We ran r2SCAN+rVV10 on orthorhombic RbNp2Cl7 (Cmmm) and found that its density-of-states mass of conduction electrons is 7.4 mₑ, its CB effective density of states at 300 K is 5e+20 per cm³, its splitting between the lowest CB and the next like-spin CB is 0.00 eV, its energy offset to the CBM of the other spin channel is 0.82 eV, its effective mass (holes) is 6.4 mₑ and its mh* (DOS) is 7.3 mₑ.
We ran r2SCAN+rVV10 on orthorhombic Ba2TbInS5 (Cmc21) and found that its density-of-states mass of conduction electrons is 0.36 mₑ, its CB effective density of states at 300 K is 5.4e+18 per cm³, its gap to the next-higher conduction band is 0.30 eV, its effective mass (holes) is 1.3 mₑ, its mh* (DOS) is 1.6 mₑ and its NV (300 K) is 5.1e+19 per cm³.
When triclinic Rb2NbSe3 (P-1) is calculated with r2SCAN+rVV10, the density-of-states mass of conduction electrons is 2.6 mₑ, the CB effective density of states at 300 K is 1.1e+20 per cm³, the gap to the next-higher conduction band is 0.29 eV, the effective mass (holes) is 5.5 mₑ, the mh* (DOS) is 7.9 mₑ and the NV (300 K) is 5.6e+20 per cm³.
When monoclinic KTl3U2S6 (C2/m) is calculated with r2SCAN+rVV10, the density-of-states mass of conduction electrons is 8.7 mₑ, the CB effective density of states at 300 K is 6.4e+20 per cm³, the splitting between the lowest CB and the next like-spin CB is 0.04 eV, the effective mass (holes) is 2.8 mₑ, the mh* (DOS) is 3.6 mₑ and the NV (300 K) is 1.7e+20 per cm³.
When trigonal Bi4VTe7 (P-3m1) is calculated with r2SCAN+rVV10, the density-of-states mass of conduction electrons is 0.44 mₑ, the CB effective density of states at 300 K is 7.3e+18 per cm³, the splitting between the lowest CB and the next like-spin CB is 0.11 eV, the energy offset to the CBM of the other spin channel is 0.01 eV, the effective mass (holes) is 1.8 mₑ and the mh* (DOS) is 3.2 mₑ.
When hexagonal BaZrGe3O9 (P-6c2) is calculated with r2SCAN, the density-of-states mass of conduction electrons is 0.49 mₑ, the CB effective density of states at 300 K is 8.7e+18 per cm³, the gap to the next-higher conduction band is 1.16 eV, the effective mass (holes) is 4.3 mₑ, the mh* (DOS) is 8.6 mₑ and the NV (300 K) is 6.3e+20 per cm³.
We ran r2SCAN+U on monoclinic KFePdO4 (P2/m) and found that its density-of-states mass of conduction electrons is 5.9 mₑ, its CB effective density of states at 300 K is 3.6e+20 per cm³, its splitting between the lowest CB and the next like-spin CB is 0.00 eV, its effective mass (holes) is 2.3 mₑ, its mh* (DOS) is 4.8 mₑ and its NV (300 K) is 2.6e+20 per cm³.
When monoclinic K3Na3CrBr8 (C2/m) is calculated with r2SCAN+U+rVV10, the density-of-states mass of conduction electrons is 4.2 mₑ, the CB effective density of states at 300 K is 2.1e+20 per cm³, the splitting between the lowest CB and the next like-spin CB is 2.09 eV, the energy offset to the CBM of the other spin channel is 1.81 eV, the effective mass (holes) is 7.8 mₑ and the mh* (DOS) is 4.0 mₑ.